Calculated properties

With PET-OMat-S (machine-learned potential), we obtain for AlPt3Mg4 (P4/mmm) a lowest zone-center optical phonon frequency (negative if imaginary) of 41.97 cm^-1. Calculations on UAsTe (P4/nmm) (+4.5% (001) biaxial strain, out-of-plane dimension fixed) with DFT-r2SCAN (remark: doubtful) yield a lowest zone-center optical phonon frequency (negative if imaginary) of 42.50 cm^-1. Calculations on PdIr4Sc5 (P4/mmm) with MACE-MPA-0 (machine-learned potential) yield a lowest zone-center optical phonon frequency (negative if imaginary) of 48.49 cm^-1. With SevenNet-0 (machine-learned potential), we obtain for Rh2BaO6 (P-31m) a lowest zone-center optical phonon frequency (negative if imaginary) of 80.70 cm^-1. With SevenNet-0 (machine-learned potential), we obtain for Cd7MgSeTe7 (Pmm2) a lowest zone-center optical phonon frequency (negative if imaginary) of 29.08 cm^-1. With DFT-PBEsol, we obtain for FeNaF6 (R-3) a lowest zone-center optical phonon frequency (negative if imaginary) of -48.10 cm^-1. Calculations on CoRu7 (Fm-3m) with DFT-PBEsol yield a lowest zone-center optical phonon frequency (negative if imaginary) of 111.6 cm^-1. With rVV10, we obtain for C12H4I4O2S4 (P-1) a lowest zone-center optical phonon frequency (negative if imaginary) of 36.73 cm^-1. Calculations on Co5Ti3 (P4/mmm) with DFT-PBEsol yield a lowest zone-center optical phonon frequency (negative if imaginary) of 94.29 cm^-1. With DFT-PBEsol, we obtain for Y4H11F (Cm) a lowest zone-center optical phonon frequency (negative if imaginary) of 94.74 cm^-1. With PET-OMat-S (machine-learned potential), we obtain for Zn3Mg2S4Se (I-4m2) a lowest zone-center optical phonon frequency (negative if imaginary) of 56.29 cm^-1. With SevenNet-0 (machine-learned potential), we obtain for CoNi7 (R-3m) a lowest zone-center optical phonon frequency (negative if imaginary) of 99.53 cm^-1.